DFT results

compound; space group; theory; remark; excess enthalpy over a mechanical mixture of P-62m ZrO and P-62m HfO [meV/atom]
HfZrO2; P321; SCAN; doubtful: it includes the strain energy of another functional's geometry; 4.099
HfZr5O6; P-62m; HSE06 hybrid DFT; -; -7.234